Calculated properties

| compound | system | method | remark | log10 θ_mol,eq (fractional, non-reactive) at 250 °C |
|---|---|---|---|---|
| bare W(110) | tris(dimethylamino)(methyl)silane adsorbed, 1.13 nm² cell, gas at 10 Pa | transition-state theory on optB88-vdW//r2SCAN+rVV10 | not checked against measurements | -3.4 |
| pristine Ru(0001) | HfI4 adsorbed on a full inhibitor layer of trimethoxy(propyl)silane (bound by Si(nPr)(OMe)3 → SiC6H15O3* + ½ H2; 1.9 per nm²), lateral cell area 1.57 nm², under 10 Pa of gas | transition-state theory on rev-vdW-DF2//r2SCAN+rVV10 | not checked against measurements; with estimated vibrations | -9.0 |